Calculated properties

At the MACE-MPA-0 (machine-learned potential) level, Heusler Ru2TiSn (Fm-3m) (cell parameters taken from Ru2FeSn) shows a longitudinal speed of sound in a polycrystal of 6.344 km/s, a transverse speed of sound in a polycrystal of 3.479 km/s and an elastic Debye temperature of 466.2 K.